Within rev-vdW-DF2, Al(CH3)Cl2 adsorbed on Mo(321) (remark: this method missed its lab check on binding energies; some starts fell apart, so it may be short-lived) is found to have a harmonic free energy of adsorption at 10 Pa (200 °C) of -1.76 eV, a harmonic free energy of adsorption at 10 Pa (300 °C) of -1.48 eV and a harmonic free energy of adsorption at 10 Pa (400 °C) of -1.21 eV.